DFT results

r2SCAN ΔSCF on r2SCAN+rVV10 geometries run on adsorbate-free Ru (0001) facet, O atom (bonded to C, and to Ru of the surface; one of 2 alike) of intact adsorbed CO2, adsorbed at a surface density of 0.99 × 10¹⁴ per cm² finished: Fermi-referenced O 1s XPS binding energy calibrated to a single measured peak = 530.23 eV
HSE06-D3(BJ)//r2SCAN+rVV10 run on amorphous SiO2 with 4.1 OH per nm², reaction [C4H12NSi]* + Mo(PhEt)2 → [C4H12NSi]Mo(PhEt)* + PhEt (Mo(PhEt)2 = bis(ethylbenzene)molybdenum) at a full inhibitor layer of bis(dimethylamino)dimethylsilane (bound by SiMe2(NMe2)2 + H* → SiC4H12N* + C2H7N; 2.1 per nm²), 1.45 nm² cell (remark: not checked against measurements; from a constrained structure, not a true saddle; one patch of a glass that a learned potential made; the slab has a lower form) finished: apparent activation energy relative to the separated reactants = 1.28 eV, transition-state energy relative to the adsorbed state = 2.04 eV